Computed values

We ran r²SCAN on Ta on Ga's site in amorphous Ga2O3 (mean over sites, Fermi level at the valence band's top, against bcc Ta and α-Ga) (remark: the same calculation in HSE06 failed its lab check; a learned potential made the glass; only 3 of 6 sites gave a value) and found that its formation energy in charge state +1 is -3.11 eV. When H_O in In–O glass (40 at.% In and 60 at.% O) (arithmetic mean over sites, Fermi level at EV, with respect to molecular H2 and molecular O2) is calculated with HSE06 (remark: this method failed its lab check; a learned potential made the glass), the formation energy in charge state +1 is 0.25 eV. When Sb_Si in Si–N–O glass (40 at.% Si, 40 at.% N and 20 at.% O) (average over sites, Fermi level at the valence band maximum, referenced to rhombohedral Sb and to Si) is calculated with r²SCAN (remark: the same calculation in HSE06 failed its lab check in oxides; a learned potential made the glass), the formation energy in charge state +1 is 4.72 eV, the formation energy in charge state 0 is 5.35 eV and the formation energy in charge state -1 is 6.45 eV. When Ga_Zn in In–Ga–Zn–O glass (14.3 at.% In, 14.3 at.% Ga, 14.3 at.% Zn and 57.1 at.% O) (⟨E_f⟩ over sites, EF − E_VBM = 0 eV, elemental reservoirs: α phase of Ga, hcp Zn metal) is calculated with r²SCAN (remark: the same calculation in HSE06 failed its lab check; a learned potential made the glass), the formation energy in charge state +1 is -2.43 eV. We ran r²SCAN on Au_Zr in Zr–O glass (33.3 at.% Zr and 66.7 at.% O) (mean of the sampled sites, Fermi energy at the valence band edge, μ_Au from fcc Au, μ_Zr from ω-Zr) (remark: the same calculation in HSE06 failed its lab check; a learned potential made the glass) and found that its formation energy in charge state 0 is 12.49 eV, its formation energy in charge state -1 is 13.06 eV, its formation energy in charge state -2 is 15.31 eV and its formation energy in charge state -3 is 17.09 eV. We ran r²SCAN on C_O in Hf–Si–N–O glass (18.2 at.% Hf, 18.2 at.% Si, 18.2 at.% N and 45.5 at.% O) (averaged over sites, EF = E_VBM, chemical potentials from graphite and the O2 molecule) (remark: the same calculation in HSE06 failed its lab check in oxides; a learned potential made the glass) and found that its formation energy in charge state +2 is 5.46 eV, its formation energy in charge state +1 is 6.65 eV, its formation energy in charge state 0 is 8.11 eV, its formation energy in charge state -1 is 9.45 eV and its formation energy in charge state -2 is 11.36 eV. We ran r²SCAN on Na_i in Al–N–O glass (42.9 at.% Al, 14.3 at.% N and 42.9 at.% O) (averaged over sites, EF = E_VBM, μ_Na from bcc Na) (remark: the same calculation in HSE06 failed its lab check in oxides; a learned potential made the glass) and found that its formation energy in charge state +1 is -2.13 eV and its formation energy in charge state 0 is 1.53 eV. We ran r²SCAN on O_i in W–O glass (25 at.% W and 75 at.% O) (mean across sites, Fermi energy at the valence band edge, with molecular O2 as the reference state) (remark: the same calculation in HSE06 failed its lab check; a learned potential made the glass) and found that its formation energy in charge state +1 is -0.38 eV, its formation energy in charge state 0 is 0.89 eV, its formation energy in charge state -1 is 2.62 eV and its formation energy in charge state -2 is 3.32 eV. When Na_i in Sc–O glass (40 at.% Sc and 60 at.% O) (averaged over sites, EF = E_VBM, μ_Na from bcc Na) is calculated with r²SCAN (remark: the same calculation in HSE06 failed its lab check; a learned potential made the glass), the formation energy in charge state +1 is -3.17 eV and the formation energy in charge state 0 is 0.77 eV. We ran HSE06 on H_O in Zr–Al–O glass (18.2 at.% Zr, 18.2 at.% Al and 63.6 at.% O) (arithmetic mean over sites, Fermi level at EV, with respect to molecular H2 and molecular O2) (remark: this method failed its lab check; a learned potential made the glass) and found that its formation energy in charge state +1 is 1.04 eV. When As_Al in La–Al–O glass (20 at.% La, 20 at.% Al and 60 at.% O) (averaged over sites, EF = E_VBM, chemical potentials from black As and fcc Al metal) is calculated with r²SCAN (remark: the same calculation in HSE06 failed its lab check; a learned potential made the glass), the formation energy in charge state +2 is 2.19 eV, the formation energy in charge state +1 is 4.35 eV, the formation energy in charge state 0 is 5.07 eV and the formation energy in charge state -1 is 8.45 eV. When C_i in Al–O glass (40 at.% Al and 60 at.% O) (site average, EF − EV = 0, C reference: graphite) is calculated with r²SCAN (remark: the same calculation in HSE06 failed its lab check; a learned potential made the glass), the formation energy in charge state +3 is 0.39 eV, the formation energy in charge state +2 is 0.03 eV, the formation energy in charge state +1 is 2.66 eV, the formation energy in charge state 0 is 4.81 eV, the formation energy in charge state -1 is 7.79 eV and the formation energy in charge state -2 is 11.23 eV. When interstitial H in amorphous SnO2 (mean over sites, Fermi level at the valence band's top, against H2 molecules) is calculated with HSE06 (remark: this method failed its lab check; a learned potential made the glass; only 1 of 6 sites gave a value; the carrier often lies away from the defect), the formation energy in charge state -1 is 2.30 eV. We ran r²SCAN on Ge on Y's site in amorphous Y2O3 (mean over sites, Fermi level at the valence band's top, against Ge and hcp Y) (remark: the same calculation in HSE06 failed its lab check; a learned potential made the glass) and found that its formation energy in charge state +1 is 3.57 eV, its formation energy in charge state 0 is 6.60 eV and its formation energy in charge state -1 is 8.13 eV. When Ga_Ge in Ge–O glass (33.3 at.% Ge and 66.7 at.% O) (⟨E_f⟩ over sites, EF − E_VBM = 0 eV, elemental reservoirs: α phase of Ga and Ge) is calculated with r²SCAN (remark: the same calculation in HSE06 failed its lab check; a learned potential made the glass), the formation energy in charge state 0 is 1.90 eV and the formation energy in charge state -1 is 2.78 eV. When B_i in Al–Hf–O glass (25 at.% Al, 12.5 at.% Hf and 62.5 at.% O) (EF pinned at the VBM, B reservoir: α-rhombohedral boron, site-averaged) is calculated with r²SCAN (remark: the same calculation in HSE06 failed its lab check; a learned potential made the glass), the formation energy in charge state +3 is -7.00 eV, the formation energy in charge state +2 is -3.54 eV and the formation energy in charge state +1 is -0.95 eV.